Simulation summary

At the revTPSS level, the point defect V$_{Ga}^{0}$ in cubic Y$_{3}$GaN (yttrium gallium nitride) in Pm$\bar{3}$m, No. 221 (periodic cell with 40 atoms) shows a density of states within about 0.4 eV of the Fermi level of 0.582 states/eV per atom. According to r2SCAN+SOC, the point defect Zn$_{Cu}$ in cubic RuCu$_{3}$Al$_{8}$ intermetallic in Pm$\bar{3}$m, No. 221 (1-in-6 replacement) has a density of states within about 0.4 eV of the Fermi level of 0.389 states/eV per atom. At the HSE12s level, Ga5Al3N6P2 in Cm shows a density of states within about 0.4 eV of the Fermi level of 0.006 states/eV per atom. At the r2SCAN meta-GGA level, rhombohedral Ta$_{5}$Mo$_{2}$ intermetallic in R$\bar{3}$m, No. 166 shows a density of states within about 0.4 eV of the Fermi level of 0.898 states/eV per atom.